Calculated properties

Calculations on a complex of the B vacancy and S on the N site in c-boron nitride (charge -1, spin 1/2, about C3v symmetry, nucleus: B with 4 N at 1.55 to 1.57 Å, 6.09 Å from the atom with the most spin, mean of 3 alike) with PBEsol on HSE06 geometries yield an isotropic ¹¹B hyperfine coupling a of 1.31 MHz, an axial ¹¹B hyperfine coupling b (A∥ = a + 2b) of 0.37 MHz, a quadrupole coupling eQVzz/h of ¹¹B of -0.20 MHz and a net spin on the atom (in its Voronoi cell) of 0.002 electrons.